HSE06 hybrid DFT predicts that the (11-20) surface of TiS (P63/mmc) (14.4 Å film) has a density of states within about 0.2 eV of the Fermi energy of 0.430 states/eV per atom. GGA-PBEsol predicts that a thin (001)-oriented layer of titanium arsenide (Ti2As) (about 14 Å thick, with Nb for the outermost Ti) has a density of states within about 0.2 eV of the Fermi energy of 0.639 states/eV per atom.